First-principles data

## low-density amorphous InGaZnO₄ (5.53 g/cm³) with one O atom replaced by N, fourfold O site in the pristine host, with Ga at 1.83 Å, Zn at 1.98 and 2.49 Å, and In at 2.16 Å
HSE06 hybrid DFT results
remark: a learned potential made the glass; not checked against measurements, and a related check on crystals missed; the RPA puts such levels lower in energy; one site in one model
(−1/+1) defect level below the bottom of the conduction band: 1.10 eV

## substitutional N on the O site in amorphous In-Ga-O (In:Ga = 3:1), oxygen site, original nearest neighbors: Ga 1.91 Å, In 2.20 Å, In 2.21 Å, In 2.33 Å
r2SCAN meta-GGA results
remark: a learned potential made the glass; not checked against measurements, and a related check on crystals missed; a single hole may be bound too weakly; one site in one model
(0/+1) defect level below the bottom of the conduction band: 0.26 eV
(−1/0) defect level below the bottom of the conduction band: 0.94 eV
(0/+1) defect level above the top of the valence band: 1.05 eV
(−1/0) defect level above the top of the valence band: 0.37 eV

## O₂_i molecule in a-In-Ga-Zn-O at an In:Ga:Zn atomic ratio of 4:1:1, cavity-adjacent position occupied in the 0 charge state by spin-triplet O₂, with a 2.48 Å In–O bond and the second O uncoordinated by metal
HSE06 (relaxed in HSE06) results
remark: a learned potential made the glass; not checked against measurements, and a related check on crystals missed; one site in one model; includes a lasting rearrangement of the glass
(−2/0) defect level below the bottom of the conduction band: 0.47 eV
(−1/0) defect level below the bottom of the conduction band: 0.63 eV
(−2/−1) defect level below the bottom of the conduction band: 0.30 eV

## interstitial O₂ in amorphous In-Ga-O (In:Ga = 1:2), void-adjacent site where it sits as triplet O₂ in charge state 0, neither O bonded to a metal
HISS results
remark: a learned potential made the glass; not checked against measurements, and a related check on crystals missed; one site in one model
(−2/0) defect level below the bottom of the conduction band: 1.42 eV
(−1/0) defect level below the bottom of the conduction band: 1.93 eV
(−2/−1) defect level below the bottom of the conduction band: 0.92 eV

## self-trapped holes (a peroxide at charge +2) in amorphous In-Ga-Zn oxide (In:Ga:Zn = 3:1:1), on atoms within a few Å of an O site at the top of the valence band, originally bonded to Zn at 1.87 Å, Ga at 1.92 Å, In at 2.03 Å
r2SCAN meta-GGA results
remark: a learned potential made the glass; not checked against measurements, and a related check on crystals missed; a single hole may be bound too weakly; one site in one model; the holes would rather be in the valence band
(+1/+2) defect level below the bottom of the conduction band: 1.01 eV
(+1/+2) defect level above the top of the valence band: -0.06 eV

## N on O's site in amorphous In-Ga-Zn oxide (In:Ga:Zn = 1:1:2), at an O site originally bonded to Zn at 1.92 Å, Zn at 1.95 Å, In at 2.11 Å
DD-PBE0 results
remark: a learned potential made the glass; not checked against measurements, and a related check on crystals missed; a single hole may be bound too weakly; one site in one model
(−1/0) defect level below the bottom of the conduction band: 1.14 eV
(−1/0) defect level above the top of the valence band: 2.33 eV

## an interstitial O2 molecule in amorphous In-Ga oxide (In:Ga = 2:1), at a site beside a void where it rests at charge 0 as a triplet O2 molecule, with O bonded to In at 2.60 Å, and O bonded to In at 2.54 Å
HSE06 hybrid DFT results
remark: a learned potential made the glass; not checked against measurements, and a related check on crystals missed; one site in one model; includes a lasting rearrangement of the glass
(−2/0) defect level below the bottom of the conduction band: 0.85 eV
(−1/0) defect level below the bottom of the conduction band: 0.76 eV
(−2/−1) defect level below the bottom of the conduction band: 0.93 eV

## oxygen interstitial in a-In₂O₃, at a site where it rests at charge 0 as a peroxide ion, with O bonded to In at 2.24 Å, In at 2.37 Å, In at 2.47 Å, and O bonded to In at 2.28 Å, In at 2.29 Å, In at 2.31 Å
HISS results
remark: a learned potential made the glass; not checked against measurements, and a related check on crystals missed; a single hole may be bound too weakly; one site in one model
(−1/0) defect level below the bottom of the conduction band: 0.47 eV
(−2/−1) defect level below the bottom of the conduction band: 1.17 eV
(−1/0) defect level above the top of the valence band: 2.60 eV
(−2/−1) defect level above the top of the valence band: 1.90 eV

## F on O's site in amorphous In-Ga-Zn oxide (In:Ga:Zn = 3:2:1), at an O site originally bonded to Ga at 1.87 Å, Zn at 2.04 Å, Zn at 2.09 Å, In at 2.10 Å
HISS results
remark: a learned potential made the glass; not checked against measurements; one site in one model
(−1/+1) defect level below the bottom of the conduction band: -0.66 eV

## O-site F dopant in amorphous InGaZnO (In/Ga/Zn = 1/3/6), oxygen site, original nearest neighbors: Ga 1.87 Å, Zn 1.97 Å, Zn 2.05 Å, Zn 2.05 Å
HSE06 hybrid DFT results
remark: a learned potential made the glass; not checked against measurements; one site in one model; the ion has left its site, so it's more like an interstitial near a neutral vacancy; includes a lasting rearrangement of the glass
(−1/+1) defect level below the bottom of the conduction band: -0.72 eV

## oxygen vacancy point defect in non-crystalline Ga₂O₃, model 6 (180 atoms/cell)
HSE06 (relaxed in HSE06) results
remark: a learned potential made the glass; not checked against measurements; the RPA puts such levels lower in energy; corrected for the glass's own relaxation
EC − ε(+2/0) with each charge state at its lowest-energy site: 0.25 eV

## amorphous gallium zinc oxide (Ga:Zn = 5:1 in atomic ratio) with interstitial oxygen, at a site where it rests at charge 0 as a peroxide ion, with O bonded to Ga at 1.89 Å, and O bonded to Ga at 1.93 Å, Ga at 1.96 Å
HSE06 (relaxed in HSE06) results
remark: a learned potential made the glass; not checked against measurements, and a related check on crystals missed; the RPA puts such levels lower in energy; one site in one model
(−2/0) defect level below the bottom of the conduction band: 1.32 eV

## N on O's site in amorphous In-Ga-Zn oxide (In:Ga:Zn = 1:1:4), at an O site originally bonded to Ga at 1.83 Å, Zn at 1.98 Å, In at 2.05 Å
HSE06 hybrid DFT results
remark: a learned potential made the glass; not checked against measurements, and a related check on crystals missed; a single hole may be bound too weakly; one site in one model
(0/+1) defect level below the bottom of the conduction band: 0.59 eV
(−1/0) defect level below the bottom of the conduction band: 0.45 eV
(0/+1) defect level above the top of the valence band: 1.67 eV
(−1/0) defect level above the top of the valence band: 1.82 eV

## substitutional F on the O site in amorphous In-Zn-O (In:Zn = 5:1), O site, d(O–Zn) = 1.97, 2.01 Å and d(O–In) = 2.16, 2.18 Å in the pristine structure
DD-PBE0 results
remark: a learned potential made the glass; not checked against measurements; one site in one model
(−1/+1) defect level below the bottom of the conduction band: -1.02 eV

## amorphous indium gallium zinc oxide (In:Ga:Zn = 2:3:1 in atomic ratio) with interstitial oxygen, at a site where it relaxes in charge state 0 to a peroxide ion, with O–Ga bonds of 1.93 and 1.96 Å on one O and 2.00 and 2.07 Å on the other
HSE06 (relaxed in HSE06) results
remark: a learned potential made the glass; not checked against measurements, and a related check on crystals missed; the RPA puts such levels lower in energy; one site in one model; includes a lasting rearrangement of the glass
(−2/0) defect level below the bottom of the conduction band: 0.88 eV

## an interstitial O2 molecule in amorphous Ga-Zn oxide (Ga:Zn = 2:1), at a site beside a void where it rests at charge 0 as a triplet O2 molecule, with O bonded to no metal, and O bonded to no metal
HSE06 hybrid DFT results
remark: a learned potential made the glass; not checked against measurements, and a related check on crystals missed; one site in one model
(−2/0) defect level below the bottom of the conduction band: 0.65 eV
(−1/0) defect level below the bottom of the conduction band: 0.85 eV
(−2/−1) defect level below the bottom of the conduction band: 0.45 eV